DFT results

Crystal, Space group, Method, ΔHf [eV atom⁻¹]
Ga2GeS, I-42d, r²SCAN, -0.4
Ag2BaSiS4, I222, r²SCAN, -1.1
ZrCoBi, F-43m, r2SCAN+rVV10, -0.4
Co19Zr5P12, P-62m, r²SCAN, -0.8